Simulation summary

We ran TASK on CsLiS in R-3m (remark: doubtful) and found that its hole mass (harmonic mean over directions) is 3.159 m_e.
We ran optB88-vdW on ZrSiNbN3 in P3m1 (remark: doubtful: it includes the strain energy of another functional's geometry) and found that its formation energy is -1.01 eV per atom.
We ran LC-ωPBE+SOC on RbMg₄Sb₃ in P4/mmm, No. 123 and found that its lowest optical phonon at the zone centre (negative if imaginary) is 40.09 cm⁻¹.
When Zr₃FeZn₂ in P4/mmm, No. 123 is calculated with DFT-r2SCAN, the density is 7.156 g/cm³, the mean distance to the nearest neighbour is 2.831 Å, the lattice constant a is 3.290 Å, the lattice constant c is 9.867 Å and the mean distance from the Fe site to its 8 nearest neighbours is 2.786 Å.
We ran DFT-HSE06 on KNa₂Au₃SbP in R3m, No. 160 and found that its volume is 25.4 Å³ per atom.
When Mg2CdZn3S6 in P3m1 is calculated with DFT-HSE06, the calculated band gap is 3.10 eV.
We ran PET-OMAD-S (machine-learned potential) on M'-LuTaO₄ (remark: doubtful: this method may have relaxed the cell to another structure than the given one; without LO-TO splitting) and found that its highest zone-center phonon is 760 cm⁻¹.
When NaAlS₂ in R3m, No. 160 is calculated with DFT-r2SCAN (remark: doubtful), the hole mass (harmonic mean over directions) is 0.823 m_e.
We ran MACE-MPA-0 (machine-learned potential) on Sc2CuGa3 in P3m1 (remark: without LO-TO splitting) and found that its highest zone-center phonon is 234 cm⁻¹.
When Mg₂SrWO₆ in C2/m, No. 12 (fixed Cd₂SrWO₆ cell) is calculated with DFT-r2SCAN, the lowest optical phonon at the zone centre (negative if imaginary) is -83.80 cm⁻¹, the mean electronic relative permittivity is 3.908 and the long-wavelength refractive index (mean over directions) is 1.977.
When Ca₂In₄S₇O in R3m, No. 160 is calculated with DFT-r2SCAN, the electron effective mass is 0.29 electron masses.
We ran DFT-HSE06 on WMo2AlN4 in P3m1 (remark: doubtful: it includes the strain energy of another functional's geometry) and found that its formation energy is -0.31 eV per atom.